When an In atom (with a share of the trapped electrons; neighbours O at 2.09, 2.14, 2.26 and 2.62 Å; nearest metal Ga at 2.63 Å; 2.09 Å from the defect) at an O vacancy holding one H (charge -1; as H on metal; the missing O was bonded to 2 In, 1 Ga and 1 Zn; nearest metals In at 2.1 Å, Zn at 2.1 Å, Ga at 2.1 Å, In at 2.2 Å and Zn at 3.3 Å) in amorphous In-Ga-Zn oxide (In:Ga:Zn = 2:1:3) is calculated with LAK ΔSCF on r²SCAN geometries (remark: not checked against measurements; a learned potential made the glass; metals trap two of the electrons, and in HSE06 such forms are almost never as stable as charge +1; includes a lasting rearrangement of the glass; without the cell's charged background, about 0.2 eV higher per unit of positive charge), the core-level In 3d binding-energy shift (relative to its element's mean in the defect-free film) is 0.08 eV.
When a Zn_Ga-O_P pair in GaP (net spin moment: 1 μB for charge -1, 0 μB for charge -2) is calculated with DD-r²SCAN + one-dimensional multiphonon theory with HSE06 coupling (remark: one charge is never the lowest (negative U); the pair isn't bound at some charges; one vibration describes it poorly; depends on where the coupling is taken; such values missed their lab check badly, and real capture can be far faster), the direct multiphonon capture cross-section at 300 K (electron capture at charge -1) is 4.1e-15 cm².
We ran a collision-limit estimate on ωB97M(2)//PBE0-D3(BJ) on the gas-phase reaction Al(iPr-fmd)3 → Al(iPr-fmd)2 + iPr-fmd (iPr-fmd: N,N'-diisopropylformamidinato) (remark: not checked against measurements) and found that its log10 of an upper bound on the high-pressure rate constant in s⁻¹ (200 °C) is -29.8, its log10 of an upper bound on the high-pressure rate constant in s⁻¹ (300 °C) is -20.6 and its log10 of an upper bound on the high-pressure rate constant in s⁻¹ (400 °C) is -14.1.
When the aqueous equilibrium [Co(H2O)6]²⁺ + C5H10NO2S⁻ ⇌ [Co(C5H10NO2S)(H2O)3]⁺ + 3 H2O (ligand, in any protonation state: L-methioninate) is calculated with PBE0-D3(BJ)/SMD//B3LYP-D4 with no outer waters (remark: the same calculation in ωB97M-V/SMD missed its lab check; the method's mean absolute error on like measurements is 8.8 log units), the log10 of the binding constant at 25 °C is 17.8.
When a surface Ge atom (bonded to 3 Ge, and to Ga of the adsorbate; 0.3 Å below the adsorbate-free surface's top heavy atom) beside reacted GaMe3 (split into C2H6Ga (on Ge) and CH3 (on Ge)) on clean Ge(100)-p(2×2) with buckled dimers (adsorbate coverage of 0.78 per nm²) is calculated with r²SCAN ΔSCF on r²SCAN+rVV10 geometries (remark: its lab check passed, but had no case like this; a 3p hole stands in for the 3d one; other products may be lower), the core-level Ge 3d5/2 binding energy (from the vacuum level of the adsorbate-free surface, calibrated to one measured line) is 33.66 eV, the core-level Ge 3d5/2 binding-energy shift (relative to the substrate's own line) is -0.14 eV, the initial-state part of the Ge 3d5/2 shift (relative to the substrate's own line) is -0.19 eV and the final-state (screening) part of the Ge 3d5/2 shift (relative to the substrate's own line) is 0.05 eV.
We ran r²SCAN+rVV10 on AlCl3 adsorbed at the bare (100) facet of TiN (molecular adsorbate, areal density 0.86 nm⁻²) and found that its net Bader charge on the adsorbate is -0.02 e and its work function change on adsorption is 0.83 eV.
We ran ωB97M(2)//PBE0-D3(BJ) on the gas-phase reaction Ti(SiCl3)Cl3 → TiCl3 + SiCl3 (remark: not checked against measurements) and found that its bond dissociation enthalpy at 298 K is 179.7 kJ/mol.
When a free-standing (111) slab, 0.42 nm thick, of cubic RuSi (space group Pm-3m, #221) (5 atomic planes, both outermost planes Si, [10-1] transport at 300 K, from projections onto atom-centered spheres) is calculated with r2SCAN, the share of the ballistic conductance (layer 1 from the top, Si) is 7.7 %, the share of the ballistic conductance (layer 2 from the top, Ru) is 39.3 % and the share of the ballistic conductance (layer 3 from the top, Si) is 6.0 %.